{"formula": "CsPtO6I", "sg": "P312", "xc": "hybrid DFT (HSE06)", "calculated smallest direct gap [eV]": 3.789}
{"formula": "Na₂SnTeO₆", "sg": "#146", "case": "+2% [0001] uniaxial strain", "xc": "DFT (PBEsol)", "calculated smallest direct gap [eV]": 2.693}